(2×1) Si(100) with H on every dimer atom, one each, etch step (*Si)2(*SiH)SiH + H2O(g) + H2O(g) → (*Si)(*SiH)SiH(OH) + *SiH + H2O(g) (H2O breaking the Si-Si back bond, with a second H2O as the proton's relay), surface area of 1.18 nm² per cell by rev-vdW-DF2//r²SCAN+rVV10 (remark: r2SCAN+rVV10 missed its lab check on barriers) => activation energy from the adsorbed state 1.54 eV, transition state energy with respect to the separated reactants 0.99 eV, reverse barrier from the adsorbed products 1.34 eV, maximum energy climb along the path through desorption, from any state to a later one 1.54 eV
amorphous SiO$_2$ functionalized with Si-CH$_3$ at 4.1 groups per nm², etch step (*O)2Si(CH3)2 + H2O(g) → (*O)2Si(CH3)(OH) + CH4(g) (H2O replacing CH3), cleavage of the 1.85 Å bond of the Si initially coordinated by O at 1.64 and 1.65 Å and C at 1.84 and 1.85 Å, cell area 1.45 nm² by HSE06-D3(BJ)//r²SCAN+rVV10 (remark: r2SCAN+rVV10 missed its lab check on barriers; may include the release of crowding strain; one patch of a glass that a learned potential made; one site of one small amorphous model) => activation energy from the adsorbed state 2.30 eV, TS energy relative to isolated reactants 1.95 eV, reverse barrier from the adsorbed products 3.36 eV
H-covered GaN(0001)-2×2 with N adatoms, reaction Mg(C5H5)2(g) + H* → MgC5H5* + C5H6(g) (exchange with a surface group; the molecule's C atom bonds to the surface group's H atom, and the rest of the molecule stays on the surface) at a surface N adatom, 1.05 nm² cell by HSE06-D3(BJ)//r²SCAN+rVV10 (remark: not checked against measurements; the saddle covers only part of the step) => activation energy from the adsorbed state 1.72 eV, E$_{TS}$ relative to separated reactants 0.46 eV, reverse barrier (from the adsorbed state) 0.73 eV, overall barrier height, largest energy difference between any state and a later, higher one, counting desorption 1.81 eV
bare Ru(0001) surface, reaction C5H9O2* → C5H9O* + O* at a full inhibitor layer of pivalic acid (bound by tBuCOOH → C5H9O2* + ½ H2; 3.8 per nm²), A = 1.57 nm² per cell by r²SCAN+rVV10 (remark: this method missed its lab check on layers' densities and losses) => activation energy (E$_{act}$) 0.92 eV
(0001)-oriented β-Si$_3$N$_4$ with a mixed surface termination of F (6.0 per nm²) and NH (6.0 per nm²), etch step (*N)SiF3 + *Si-F → *N-*Si + SiF4(g), where the two that stay were already bonded before the step (SiF4 leaving, with a neighbour's F; once the site has reacted with 2 HF), surface area of 1.50 nm² per cell by ωB97M-V//r²SCAN+rVV10 (remark: r2SCAN+rVV10 missed its lab check on barriers; a higher saddle may lie on the way; the saddle covers only part of the step) => ΔE‡ 2.79 eV, maximum energy climb along the path through desorption, from any state to a later one 3.27 eV
fluorinated m-HfO$_2$($\bar{1}$11) with 18.3 F/nm², ligand transfer F* + BCl3 → Cl* + BFCl2, which hands Cl to a top Hf atom (originally bonded to 5 F and 3 O; already with 1 Cl in place of as many F), surface area of 1.31 nm² per cell by HSE06-D3(BJ)//r²SCAN+rVV10 (remark: r2SCAN+rVV10 missed its lab check on barriers; a lower path may exist; a surface atom is also pulled from its site; the starting surface has a lower form; the surface is metastable, as it has a lower form) => activation energy from the adsorbed state 0.90 eV, transition state energy with respect to the separated reactants 0.40 eV, reverse barrier from the adsorbed products 0.97 eV, maximum energy climb along the path through desorption, from any state to a later one 0.90 eV
a-Al$_2$O$_3$ with an OH site density of 7.2 sites/nm², reaction O-H* + Ru(EtCp)(dmpd) → O-Ru(dmpd)* + EtCpH (Ru(EtCp)(dmpd) = (2,4-dimethylpentadienyl)(ethylcyclopentadienyl)ruthenium), A = 1.11 nm² per cell by ωB97M-V//r²SCAN+rVV10 (remark: r2SCAN+rVV10 missed its lab check on barriers; crowded by its periodic images; one patch of a glass that a learned potential made; the slab has a lower form) => activation barrier from the adsorbed state 2.28 eV, E$_{TS}$ relative to the separated reactants 0.94 eV
otherwise H-terminated Ge(001)-2×1 with −3.0% in-plane strain, reaction Cl* + H* → HCl(g) (recombinative desorption) at the two atoms of one dimer (Ge-Cl and Ge-H), A = 2.41 nm² per surface cell by r²SCAN+rVV10 (remark: this method missed its lab check on barriers) => forward reaction barrier, E$_a$,fwd 1.79 eV, reverse barrier from the adsorbed products 0.02 eV, overall barrier height, largest energy difference between any state and a later, higher one, counting desorption 2.09 eV
H-precovered 4H-SiC(000$\bar{1}$) surface with bilayer steps, bare only where the reaction needs open sites, reaction C3H8(g) → CH(CH3)2* + H* (dissociative adsorption; CH(CH3)2 goes to the Si atom and H to the C atom) at an atom of a step's edge and a top atom bonded to it (bare Si and bare C), A = 2.62 nm² per surface cell by rev-vdW-DF2//r²SCAN+rVV10 (remark: r2SCAN+rVV10 missed its lab check on barriers) => activation energy from the adsorbed state 1.53 eV, E$_{TS}$ relative to separated reactants 1.16 eV, reverse activation energy 3.27 eV, overall reaction barrier, maximum energy rise from any state to a subsequent state 1.53 eV
bare W(110) surface, reaction Mo(C6H6)2 → Mo(C6H6)* + C6H6* at a full inhibitor layer of acetic acid (bound by AcOH → C2H3O2* + ½ H2; 7.4 per nm²), less one molecule per cell,, A = 1.48 nm² per cell by rev-vdW-DF2//r²SCAN+rVV10 (remark: not checked against measurements; a lower path may exist; a surface atom is drawn up, over an unknown barrier; from a constrained structure, not a true saddle; the inhibitors move aside, over an unknown barrier) => activation barrier from the adsorbed state 8.77 eV
TiN(111), with a full layer of O in the places of the next N, and H on one O in three, reaction O-H* + MoO2Cl2 → O-MoO2Cl* + HCl (first ligand exchange), A = 0.93 nm² per surface cell by RPBE//r²SCAN+rVV10 (remark: r2SCAN+rVV10 missed its lab check on barriers; the path was followed in a higher electronic state) => activation energy from the adsorbed state 0.93 eV, E$_{TS}$ relative to separated reactants 0.90 eV, reverse barrier from an intermediate 0.59 eV, overall barrier height, largest energy difference between any state and a later, higher one, counting desorption 0.93 eV
fluorinated m-ZrO$_2$($\bar{1}$11) with 18.0 F/nm², ligand transfer F* + AlCl(CH3)2 → Cl* + AlF(CH3)2, which hands Cl to a top Zr atom (originally bonded to 5 F and 3 O), surface area of 1.33 nm² per cell by ωB97M-V//r²SCAN+rVV10 (remark: r2SCAN+rVV10 missed its lab check on barriers; a higher saddle may lie on the way; the barrier may be largely the molecule's release from another site; the starting site has a lower form; the surface is metastable, as it has a lower form) => activation energy from the adsorbed state 0.75 eV, transition state energy with respect to the separated reactants -0.74 eV, reverse barrier from the adsorbed products 0.72 eV
clean Si(001)-(2×1) apart from the reaction site, reaction H* + H* → H2(g) (recombinative desorption) at facing atoms of two dimer rows (Ge-H and Ge-H), A = 2.36 nm² per surface cell by HSE06-D3(BJ)//r²SCAN+rVV10 (remark: r2SCAN+rVV10 missed its lab check on barriers; a bare dimer is flat rather than buckled in some state; a state with two lone dangling bonds may have a lower, spin-polarized form) => forward reaction barrier, E$_a$,fwd 2.03 eV, reverse barrier from the adsorbed products 0.42 eV
a-Si:H with 10 at.% H (H$_{12}$Si$_{108}$ model), reaction Si-Si + H2 → Si-H + H-Si of one molecule with one Si-Si bond, averaged over 3 representative bonds by PBE0-D3(BJ) on r²SCAN+rVV10 geometries (remark: barely checked against measurements; a learned potential made the glass; probably about 0.2 eV too low, to judge by coupled cluster on molecules) => activation energy relative to the molecule's lowest-energy state next to the bond 1.97 eV
clean Si(001)-(2×1), reaction Ga (adatom) + Si (top layer) → Ga (top layer) + Si (adatom) (an adatom's exchange into the top layer), A = 2.36 nm² per surface cell by rev-vdW-DF2//r²SCAN+rVV10 (remark: not checked against measurements; a bare dimer is flat rather than buckled in some state) => forward reaction barrier, E$_a$,fwd 1.38 eV, reverse activation energy 0.70 eV
bare Mo(110) surface, reaction HexSH → C6H13* + S* + H* (in which further bonds part too; HexSH = hexanethiol), A = 1.12 nm² per cell by optB88-vdW//r²SCAN+rVV10 (remark: r2SCAN+rVV10 missed its lab check on barriers; crowded by its periodic images) => activation barrier from the adsorbed state 0.80 eV, E$_{TS}$ relative to the separated reactants -1.27 eV
amorphous TiO2 with 4.1 OH per nm², carrying the product of O-H* + Ru(tmm)(CO)3 → O-Ru(CO)3(tmm·H)*, reaction Ru(CO)3(tmm·H)* + H2 → RuH(CO)3* + tmm·H2, 1.46 nm² cell by optB88-vdW//r²SCAN+rVV10 (remark: not checked against measurements; one patch of a glass that a learned potential made) => activation barrier from the adsorbed state 1.36 eV, E$_{TS}$ relative to the separated reactants 1.26 eV, reaction energy to the adsorbed products, relative to the separated reactants -0.69 eV, overall reaction energy, separated reactants to separated products 0.99 eV, ΔE, separated reactants → separated products, annealed surface 0.42 eV, energy cost of desorbing the volatile by-product 1.67 eV
AlN(0001), with NH2 on three in four of the top Al atoms and NH3 on the rest, carrying the product of N-H* + Mo(NtBu)2(NMe2)2 → N-Mo(NtBu)2(NMe2)* + HNMe2, reaction Mo(NtBu)2(NMe2)* + H2 → MoH(NtBu)2* + HNMe2, A = 1.00 nm² per cell by ωB97M-V//r²SCAN+rVV10 (remark: not checked against measurements; the adsorbed and transition states count from slightly different forms of the surface; the polar slab has an unscreened field; the precursor's own reaction is doubtful; the reference surface relaxed to a lower form) => activation barrier from the adsorbed state 1.90 eV
bare Pt(111), reaction RuCp2 → C10H9Ru* + H* (by C-H scission; RuCp2 = bis(cyclopentadienyl)ruthenium), 1.07 nm² cell by rev-vdW-DF2//r²SCAN+rVV10 (remark: r2SCAN+rVV10 missed its lab check on barriers; a higher saddle may lie on the way; crowded by its periodic images; its electronic state is in doubt; the adsorbed molecule has a nearly broken bond) => activation barrier from the adsorbed state 0.92 eV
clean Ge(001)-(2×1), reaction GeH4(g) → GeH3* + H* (dissociative adsorption; GeH3 goes to the Ge atom and H to the Ga atom) at the two atoms of one dimer (bare Ge and bare Ga), A = 2.56 nm² per surface cell by r²SCAN+rVV10 (remark: this method missed its lab check on barriers; a lower path may exist) => activation energy from the adsorbed state 0.82 eV, E$_{TS}$ relative to separated reactants 0.44 eV, reverse activation energy 1.56 eV, overall reaction barrier, maximum energy rise from any state to a subsequent state 0.82 eV